At the r2SCAN meta-GGA level, a Sn_Al center in tetragonal CoGa4Al (#140) (on 1 of 4 sublattice sites) shows a substitutional energy of 0.97 eV.
At the r2SCAN meta-GGA level, a C_N center (next to 5 Hf and 1 Ti) in monoclinic Hf2TiN3 (#11) (on 1 of 12 sublattice sites) (remark: doubtful: two programs disagree under PBEsol) shows a substitutional energy of 1.25 eV.
At the r2SCAN meta-GGA level, a Ti_Zr center in orthorhombic PbZrO3 (#55) (on 1 of 8 sublattice sites) shows a substitutional energy of 1.14 eV.
According to AM05, a Ba_K center (site 2 of 3) in monoclinic K3NaCu2P2 (#6) (on 1 of 12 sublattice sites) (remark: doubtful: it includes the strain energy of another functional's geometry) has a substitutional energy of -0.31 eV.
According to BEEF-vdW, Al substituting for Zn (next to 4 Ta and 8 Zn) in TaZn3 (P4/mmm) (1 in 24) (remark: doubtful: it includes the strain energy of another functional's geometry) has a substitutional energy of 0.03 eV.
At the MACE-MPA-0 (machine-learned potential) level, a Pb_Ga center in monoclinic Mn3Ga (#11) (on 1 of 8 sublattice sites) (remark: doubtful) shows a substitutional energy of 2.04 eV.
At the MACE-MPA-0 (machine-learned potential) level, an As_Sb center in tetragonal Ni9Zn2Sb (#123) (on 1 of 4 sublattice sites) shows a substitutional energy of -0.10 eV.
At the DFT (PBEsol) level, P substituting for N in TiMoN2 (P-3m1) (1 in 18) shows a substitutional energy of 3.14 eV.
According to DFT (PBEsol), a Te_As center in monoclinic Sc4PAsSb2 (#10) (on 1 of 4 sublattice sites) has a substitutional energy of 0.26 eV.
According to HSE06 hybrid DFT, N substituting for O (site 6 of 6) in SrO6Br2 (Cc) (1 in 24) (remark: doubtful: it includes the strain energy of another functional's geometry) has a substitutional energy of 4.59 eV.
At the MACE-MPA-0 (machine-learned potential) level, Au substituting for Zn in Hg3ZnS2Se2 (Cmm2) (1 in 4) shows a substitutional energy of 1.60 eV.
At the r2SCAN meta-GGA level, a Hf_Zr center in tetragonal ZrS (#129) (on 1 of 16 sublattice sites) shows a substitutional energy of 0.51 eV.
At the HSE06 hybrid DFT level, a P_N center (next to 2 In and 4 Sc) in orthorhombic YSc2In3N6 (#47) (on 1 of 12 sublattice sites) (remark: doubtful: it includes the strain energy of another functional's geometry) shows a substitutional energy of 2.18 eV.
At the optB88-vdW level, a W_Au center in B11 TiAu (#129) (on 1 of 16 sublattice sites) (remark: doubtful: it includes the strain energy of another functional's geometry) shows a substitutional energy of 2.26 eV.
According to r2SCAN meta-GGA, Au substituting for Ni in CaYNi4Si4 (Cmmm) (1 in 12) has a substitutional energy of 0.72 eV.
At the HSE06 hybrid DFT level, a Zn_Al center (site 1 of 2) in hexagonal TiCoAl (#194) (on 1 of 12 sublattice sites) shows a substitutional energy of 0.59 eV.